DFT results

formula, symmetry, system, theory, remark, result
Pb3Zr2O7, I4/mmm, -, r2SCAN, -, electron band mass 0.43 mₑ
CoNiCu, I4mm, -, MACE-MPA-0 (machine-learned potential), without LO-TO splitting, ω_max(Γ) 233 cm-1
GeSn2N4, "P21/m, monoclinic", +1% uniaxial strain parallel to [001], MACE-MPA-0 (machine-learned potential), -, E(ε) − E(0) 0.504 meV atom⁻¹; σ_uniaxial (tensile > 0) 1.053 GPa
Mg3SSeTe, "P3m1, trigonal", -, HSE06, -, theoretical bandgap 2.3 eV
Na6CSe, "P-6m2, hexagonal", -, SCAN, -, "near-Fermi-level density of states (DOS, window half-width ≈ 0.2 eV) 0.173 states/eV per atom"
niobium molybdenum vanadium sulfide (NbMoV2S8), "Pmmm, orthorhombic", -, PBE, -, "near-Fermi-level density of states (DOS, window half-width ≈ 0.4 eV) 0.713 states/eV per atom; spin polarization P close to the Fermi level 12.99 %"
calcium zirconium palladium antimonide (CaZrPd4Sb2), "R-3m, rhombohedral", 2 GPa, PBEsol, -, average volume per atom 18 Å3/atom
In4AlBN6, "P3m1, trigonal", -, PET-OMAD-S (machine-learned potential), -, average volume per atom 13 Å3/atom